{"compound": "quartz (silicon dioxide)", "space_group": "P3221", "system": "Mg_Si–Sn_Si complex, charge -2, atom: Mg with 4 O at 1.87 to 1.93 Å, part of the defect", "method": "r2SCAN ΔSCF", "remark": "such values missed their lab check, which had only other elements; the frozen core may make Mg's shifts 10 to 20% too large", "Mg 2p core-level binding energy shift relative to substitutional Mg on the Si site in charge state -2 [eV]": 0.17, "initial-state component of the Mg 2p XPS chemical shift, referenced to magnesium substituting for silicon in the -2 charge state [eV]": 0.28, "final-state relaxation contribution to the Mg 2p BE shift (reference: Mg on the Si sublattice at charge -2) [eV]": -0.11}
{"compound": "indium gallium zinc oxide", "space_group": "P2/m", "system": "Fe_Ga center, Ga and Zn ordered in rows, charge 0, spin 5/2, about Cs symmetry, nucleus: O with 1 Fe at 1.97 Å and 3 In at 2.20 to 2.23 Å, 1.97 Å from the atom with the most spin", "method": "DD-PBE0 on HSE06 geometries", "a_iso(¹⁷O) [MHz]": -12.7, "anisotropic ¹⁷O hyperfine coupling constant b (A∥ = a + 2b) [MHz]": -2.28, "¹⁷O NQCC [MHz]": -0.55, "site spin magnetisation (Voronoi-cell integration) [electrons]": 0.125}
{"compound": "2×1-reconstructed silicon (100) surface with each dimer capped by one OH and one H, every OH at the same end along the row", "system": "reaction O-H* + MgCp2 → O-Mg(C5H5)* + CpH (first ligand exchange), 1.18 nm² cell", "method": "HSE06-D3(BJ)//r2SCAN+rVV10", "remark": "r2SCAN+rVV10 missed its lab check on barriers; a higher saddle may lie on the way", "energy barrier relative to the adsorbed reactants [eV]": 0.32, "TS energy relative to isolated reactants [eV]": -0.50, "reverse energy barrier from the product state before desorption [eV]": 0.47, "largest energy rise from any state to any later state along the reaction coordinate, including product desorption [eV]": 0.32}
{"compound": "monoclinic (P21/c) ZrO2 with Sc on 6.25% of the cation sites, compensating vacancies on 1.56% of the O sites and uncompensated vacancies on 3.12% of the O sites", "system": "stress-free, one quasi-random Zr30Sc2O61 cell", "method": "HSE06 hybrid DFT", "remark": "not checked against measurements", "⟨ε^S⟩, static relative permittivity": 19.1, "one third of the trace of the optical dielectric tensor": 4.93, "lowest principal low-frequency permittivity at constant strain, electronic plus ionic": 16.6, "intermediate principal low-frequency dielectric constant at constant strain, ionic plus electronic": 19.7, "highest principal static relative permittivity at constant strain": 21.1}
{"compound": "tetragonal (P42/nmc) ZrO2 with Sc on 12.5% of the cation sites and compensating vacancies on 3.12% of the O sites", "system": "stress-free, one quasi-random Zr28Sc4O62 cell", "method": "r2SCAN+rVV10", "effective coordination number of Sc": 6.3, "average length of bonds to Sc [Å]": 2.153, "effective coordination number of Zr": 6.9, "average length of bonds to Zr [Å]": 2.159, "effective coordination number of O": 3.5, "average length of bonds to O [Å]": 2.159}
{"compound": "O interstitial in amorphous In-Ga-Zn-O (In:Ga:Zn = 3:1:2)", "system": "at a site where it rests at charge 0 as a peroxide ion, with O bonded to Zn at 2.02 Å, and O bonded to Zn at 1.93 Å, Ga at 1.98 Å, In at 2.39 Å", "method": "HSE06 (relaxed in HSE06)", "remark": "a learned potential made the glass; not checked against measurements, and a related check on crystals missed; one site in one model", "(-1/0) defect level below the bottom of the conduction band [eV]": 0.72, "(-2/-1) defect level below the bottom of the conduction band [eV]": 0.98, "(-2/0) defect level above the top of the valence band [eV]": 1.40, "(-1/0) defect level above the top of the valence band [eV]": 1.53, "(-2/-1) defect level above the top of the valence band [eV]": 1.27}
{"compound": "free-standing Hf0.5Zr0.5O2 slab (parent phase: polar orthorhombic Pca21, orientation: (001), cation layers: 6)", "system": "polar axis c, Hf and Zr in alternate planes, with 4 H2O taken up on each face per 26 Å² cell, faces named by its polarization as cut", "method": "one-shot HSE06 on r2SCAN+rVV10 orbitals and geometries", "remark": "not checked against measurements; the film left that phase as it relaxed, and what it became depends on the search; some molecules are loosely bound and turn easily; sensitive to the arrangement of H; the k-mesh can miss a band edge", "ionization potential E_vac − E_VBM at the positively polarized surface [eV]": 5.98, "ionization energy (IE) at the face with negative polarization charge [eV]": 5.97, "Eea (positively polarised face) [eV]": 1.00, "P− surface electron affinity [eV]": 0.99, "calculated band gap (counting any surface states) [eV]": 4.98}
{"compound": "anatase cell of 12 TiO2 units with 4 of its Ti sites occupied by Ta and 1 left vacant", "system": "lowest arrangement found, stress-free, space group P1", "method": "DFT (PBEsol)", "remark": "not checked against measurements", "calculated band gap [eV]": 2.36}
{"compound": "hydroxyl-terminated bixbyite In2O3(111) with 3.4 bridging OH groups per square nanometer", "system": "Mo atom (in ClMoO2; bonded to 2 O and Cl, and to O of the surface) of the adsorbed product of the step O-H* + MoO2Cl2 → O-MoO2Cl* + HCl, coverage 0.56 per nm²", "method": "r2SCAN+rVV10", "remark": "the product may have lower forms", "length of the shortest molybdenum–oxygen bond [Å]": 1.73, "d_max(Mo–O) [Å]": 1.74, "d_Mo-Cl [Å]": 2.26, "Mo(adsorbate)-O(surface) bond distance [Å]": 1.72, "height relative to the topmost heavy atom of the surface before adsorption [Å]": 1.3}
{"compound": "the aqueous cleavage of the Si-N bond of Si(OH)3-NH2 (a cluster model of silicon nitride) by acid hydrolysis with H3O⁺", "system": "3 further explicit waters, etchant at 1 mol/L, an alternative to the lowest path found, associative path", "method": "DLPNO-CCSD(T)/CBS//B3LYP-D4 plus ωB97M-V/SMD solvation", "remark": "this method missed its lab check; ωB97M-V's Si-N barriers are far below those from measured etch rates", "free energy of activation ΔG_act (25 °C, max. rise from reactants or any prior minimum) [kJ/mol]": 34.1}
{"compound": "gas-phase oxidative addition Mo(CH2CHCH2)Cp(CO) + SiH2Cl2 → MoH(CH2CHCH2)(SiHCl2)Cp(CO)", "method": "PBE0-D3(BJ)//ωB97X-D3(BJ)", "remark": "the same calculation in ωB97M-V missed its lab check on transition metals' reaction enthalpies", "enthalpy change from reactants to products at 298 K [kJ/mol]": -166.4}
{"compound": "gas-phase dissociative electron attachment e⁻ + MoCl3(OtBu) → MoCl2(OtBu) + Cl⁻", "method": "PBE0-D3(BJ)//ωB97X-D3(BJ)", "remark": "not checked against measurements", "0 K thermochemical threshold energy [eV]": -0.09}
{"compound": "gas-phase dissociation MoO2(OMe)⁻ → MoO2 + OCH3⁻", "method": "ωB97M-V//ωB97X-D3(BJ)", "remark": "not checked against measurements", "energy of dissociation at 0 K [eV]": 4.81}
{"compound": "gas-phase ion-pair formation e⁻ + triaz → (CH3)2CHNN⁻ (as loosely held pieces) + NiPr⁺ (rearranged) + e⁻", "system": "parent molecule: the neutral radical of the 1,3-diisopropyltriazenido ligand", "method": "PBE0-D3(BJ)//ωB97X-D3(BJ)", "remark": "not checked against measurements", "0 K thermochemical threshold energy [eV]": 7.75}
{"compound": "amorphous In-Ga-Zn-O (In:Ga:Zn = 1:2:1)", "system": "O atom (bonded to 3 Ga; 3.73 Å from the defect) at interstitial H (charge -1; as a hydroxyl; nearest metals Ga at 2.3 Å, In at 2.4 Å, Ga at 2.6 Å, Zn at 2.6 Å and In at 2.6 Å)", "method": "r2SCAN meta-GGA", "remark": "not checked against measurements; a learned potential made the glass; metals trap two of the electrons, and in HSE06 such forms are almost never as stable as charge +1; includes a lasting rearrangement of the glass; without the cell's charged background, about 0.2 eV higher per unit of positive charge; with the core hole its sign may differ", "O 1s BE shift (initial state only) vs. mean O BE of the defect-free film [eV]": -0.38, "O 1s binding energy shift in the initial-state approximation, relative to the same atom without the defect [eV]": -0.50}
{"compound": "clean Si(001)-2×1, strained by +3.0% in its plane, with its top layer of Bi", "system": "reaction 2 Bi (top layer) → Bi2(g) + a dimer vacancy (desorption of a group V dimer) at the two atoms of one dimer (bare Bi and bare Bi), 2.51 nm² cell", "method": "RPBE//r2SCAN+rVV10", "remark": "not checked against measurements; for the first to leave a perfect terrace; its electronic state is in doubt", "ΔE to the non-interacting products (reaction energy) [eV]": 3.07}